| formula | space group | system | theory | V/N [A^3/atom] |
|---|---|---|---|---|
| Ca1 O7 Pr2 Sc2 | I4/mmm | - | MACE-MPA-0 (machine-learned potential) | 14.2 |
| C4 N5 Te3 | P1̄ | - | HSE06+D3(BJ) | 15.7 |
| Ag2 La1 Y3 | P4/mmm | +1.2% [110] uniaxial strain | r2SCAN meta-GGA | 27.9 |
| Al4 C1 N2 O1 | I4̄2m | - | mBEEF | 10.7 |